ferrous tungstate (Pbcn) by r²SCAN+U -> energy above hull 41 meV/atom, density 7.39 g/cm³ [lab value: FeWO4 (ferberite, P2/c): density = 7.45 g/cm³]
Ni$_5$La$_2$Si$_3$ (Ibam) by DFT (r2SCAN) -> nearest neighbours (Ni–Si) 2.31 Å, nearest neighbours (La–Ni) 3.03 Å